Computed values

crystal & system & theory & remark & lowest zone-centre optical mode frequency (35-atom cell, LO–TO splitting neglected) [cm-1] & highest optic-mode wavenumber at the Brillouin-zone centre (cell of 35 atoms, LO–TO splitting omitted) [cm-1] \\
\hline
rutile TiO$_{2}$ with 2 Al_Ti and 1 V_O per 12-f.u. cell & most stable of the arrangements considered, mechanically free, symmetry Pm & PBEsol & not checked against measurements & 32 & 822 \\